DFT results

We ran PBE+D3(BJ) on WMoTe4 in P21/m (+1.5% shear strain between [010] and [001]) and found that its average nearest-neighbor distance ⟨dNN⟩ is 2.735 Å, its minimum distance from Mo to its nearest neighbors is 2.700 Å and its distance from Mo to its farthest first-shell neighbor is 2.874 Å.